First-principles data

Ba2SH2 [No. 164], Se_S defect, 1-in-6 replacement by DFT-PBEsol → substitution energy E_sub 0.24 eV
In3AlAs2Sb2 [No. 8], Si_Sb defect (site 1 of 4), 1-in-8 replacement by PET-MAD-S 1.6 (machine-learned potential) → substitution energy E_sub 1.00 eV
Ca3VN3 [No. 63], Pb_V defect, 1-in-4 replacement by DFT-r2SCAN → substitution energy E_sub 4.71 eV
LiNbO2 (lithium niobite) [No. 194], Ru_Li defect, 1-in-8 replacement by WC (remark: doubtful: it includes the strain energy of another functional's geometry) → substitution energy E_sub 7.44 eV
cubic inverse perovskite Ca3GeO, As_Ge defect, 1-in-8 replacement by DFT-PBEsol (remark: doubtful) → substitution energy E_sub -0.66 eV
MgCd7S8 [No. 156], Hg_Cd defect (site 2 of 3), 1-in-14 replacement by MACE-MPA-0 (machine-learned potential) → substitution energy E_sub 1.04 eV
Sr2Ti3O8 [No. 12], Ta_Ti defect (site 2 of 2), 1-in-6 replacement by DFT-HSE06 (remark: doubtful: it includes the strain energy of another functional's geometry) → substitution energy E_sub 1.18 eV
LaPdP [No. 194], Zn_Pd defect, 1-in-8 replacement by optB88-vdW (remark: doubtful: it includes the strain energy of another functional's geometry) → substitution energy E_sub 1.41 eV
Ti2PtPdIn2 [No. 187], Ga_In defect (next to 3 Pd, 2 Pt and 6 Ti), 1-in-12 replacement by DFT-PBEsol → substitution energy E_sub -0.52 eV
ZrTi2N [No. 65], Sn_Ti defect, 1-in-18 replacement by DFT-r2SCAN → substitution energy E_sub 2.04 eV
AsSBr [No. 11], Si_As defect, 1-in-8 replacement by rVV10 → substitution energy E_sub 0.15 eV
Zr5Sb4 [No. 193], Bi_Sb defect (8-fold site), 1-in-16 replacement by vdW-DF2 (remark: doubtful: it includes the strain energy of another functional's geometry) → substitution energy E_sub 0.88 eV